{"compound": "Ni-site W at the (011) twin boundary in NiSi (MnP structure type)", "system": "solute coverage of one atom per 0.66 nm²", "method": "PBEsol", "remark": "not checked against measurements", "solute segregation energy to the energetically preferred site from a substitutional site in bulk NiSi (negative if bound) [eV]": -0.15}